Simulation summary

According to SCAN, Au substituting for Rh in Li2RhGa (F-43m) (1 in 8) has a near-Fermi-level density of states (DOS, window half-width ≈ 0.4 eV) of 0.330 states/eV per atom.
At the PBE level, Ta substituting for Mo in rutile MoO2 (P42/mnm) (1 in 8) shows a near-Fermi-level density of states (DOS, window half-width ≈ 0.4 eV) of 0.395 states/eV per atom, a spin polarization near the Fermi level of 55.23 %, a total magnetic moment per cell of 14.98 μ_B and a largest atomic spin magnetic moment of 1.925 μ_B.
According to r2SCAN, Hf replacing Sr (HfSr) in monoclinic SrCa5 (C2/m) (1 out of 6) has a near-Fermi-level density of states (DOS, window half-width ≈ 0.4 eV) of 1.172 states/eV per atom.
At the PBEsol level, C replacing N (CN) (next to 6 Hf) in rhombohedral Hf2ZrTi2N5 (R-3m) (doped with 20% carbon) shows a near-Fermi-level density of states (DOS, window half-width ≈ 0.4 eV) of 0.343 states/eV per atom.